Simulation summary

DFT-r2SCAN run on AlCu2Zr3 [P4/mmm] finished: quadrupole coupling size (Al) = 8.65 MHz, highest NQR line (Al) = 2.60 MHz
r2SCAN+U run on Ca2CrNb2O8 [P-1] finished: mean spins with what they induce (Cr) = 4 μB
DFT-r2SCAN run on YMg3Pd2 [P6/mmm] finished: width of hyperbolic range = 0.00 eV, mean interband ε2 from 800 to 2500 nm = 36
r2SCAN+U run on O9Sn2Sr3V [C2/m] finished: Curie Weiss temperature = -6.2 K
DFT-HSE06 run on O8PuSr6 [Fm-3m] finished: theoretical least direct gap = 3.68 eV
DFT-r2SCAN run on La5PdIn4 [P4/mmm] finished: width of hyperbolic range = 0.00 eV, mean interband ε2 from 800 to 2500 nm = 35
DFT-r2SCAN run on Chevrel phase CaMo6S8 finished: mean Bader charge (Ca) = 1.58 e, mean Bader charge (Mo) = 1.02 e, mean Bader charge (S) = -0.96 e
r2SCAN+rVV10 run on AsBaBiPt [Cmcm] finished: states at the Fermi level = 0.32 per eV per atom
DFT-r2SCAN run on NbO6Pb2Sc [P2_1/c] finished: field gradient Vzz (Pb) = -8.59 ×10²¹ V/m², field gradient's asymmetry (Pb) = 0.37, field gradient Vzz (Sc) = 0.62 ×10²¹ V/m², field gradient's asymmetry (Sc) = 0.71, quadrupole coupling size (Sc) = 3.29 MHz, highest NQR line (Sc) = 0.668 MHz
r2SCAN+rVV10 run on As4La5S [Immm] (remark: metallic, and in good metals electrons carry most of the heat) finished: bulk over shear modulus = 1.66, longitudinal sound speed = 4.75 km/s, transverse sound speed = 2.75 km/s, mean sound speed = 3.05 km/s, Debye temperature = 297 K, minimum lattice thermal conductivity = 0.61 W/(m K)
DFT-r2SCAN run on AuCa4InN2 [Amm2] finished: mean interband ε2 from 800 to 2500 nm = 15
r2SCAN+U run on AgFeLaMgO6 [Pc] finished: mean Bader basin volume (Ag) = 13.8 Å³, mean Bader basin volume (La) = 17.4 Å³, mean Bader basin volume (Mg) = 5.2 Å³, mean Bader basin volume (Fe) = 7.0 Å³, mean Bader basin volume (O) = 12.8 Å³
DFT-r2SCAN run on Au3N3Ti4Zr2 [C2/c] finished: electrons per atom (filled shells, Zr 4d) = 2.8, band centre from the Fermi level (filled shells, Zr 4d) = -2.83 eV, electrons per atom (filled shells, Ti 3d) = 2.7, band centre from the Fermi level (filled shells, Ti 3d) = -2.53 eV, electrons per atom (filled shells, Au 5d) = 9.6, band centre from the Fermi level (filled shells, Au 5d) = -4.99 eV
r2SCAN+rVV10 run on CsK3Sb2Zn [P6_3/mmc] finished: shear modulus = 6.0 GPa, Young's modulus = 16.0 GPa, Poisson ratio = 0.32, density = 3.29 g/cm³, hydrostatic bulk modulus = 14.9 GPa, universal anisotropy index = 2.1
DFT-r2SCAN run on As3CaGeRh6 [P-6m2] finished: mean Bader charge (Ca) = 1.41 e, mean Bader charge (Rh) = -0.25 e, mean Bader charge (Ge) = 0.45 e, mean Bader charge (As) = -0.12 e
DFT-r2SCAN run on CNi2RhZn [P4/mmm] finished: interband ε2 (0.5 eV) = 22, interband ε2 (0.75 eV) = 39, interband ε2 (1 eV) = 37, interband ε2 (1.25 eV) = 34, interband ε2 (1.5 eV) = 24, interband ε2 (2 eV) = 17